Calculated properties

1. AlCrMn in P4/nmm: DFT (PBEsol) mean atomic volume 11.7 Å3/atom
2. MgSbSr in I4/mmm, at 2 GPa: SevenNet-0+D3(BJ) (machine-learned potential) mean atomic volume 27.7 Å3/atom
3. CCoPtY2 in P4/mmm: PET-OMat-S (machine-learned potential) mean atomic volume 17.7 Å3/atom
4. Al6NbTa in C2/m: DFT (PBEsol) mean atomic volume 15.6 Å3/atom
5. BCu2GaS4 in I-4, +4.5% uniaxial strain along [100]: hybrid DFT (HSE06) mean atomic volume 16.7 Å3/atom
6. YGaCO in P63mc: WC mean atomic volume 13.5 Å3/atom
7. WC-type BRu, +1.2% biaxial strain in the (11-20) plane: DFT (r2SCAN) mean atomic volume 10.2 Å3/atom
8. B2CLuNi2 in I4/mmm, +1.5% uniaxial strain along [001]: DFT (r2SCAN) mean atomic volume 10.5 Å3/atom
9. Cd4HgSeTe4 in I-4, -2.4% uniaxial strain along [110]: hybrid DFT (HSE06) mean atomic volume 33.7 Å3/atom
10. F5PdRb2 in P4/mmm, at 5 GPa: SOGGA mean atomic volume 16.2 Å3/atom
11. Al3As2InN2 in P3m1: DFT (PBEsol) mean atomic volume 17.4 Å3/atom
12. Ir5Ta in Cmmm, +1.5% biaxial strain in the (001) plane: r²SCAN+rVV10+SOC mean atomic volume 14.8 Å3/atom